Formula, Space group, System, Method, Remark, Defect formation energy [eV]
InGa6P3Sb4, Cm, "neutral In interstitial, 42-atom cell, from the pure elements", PBEsol, doubtful: a label or description may not fit the structure that was computed, 1.39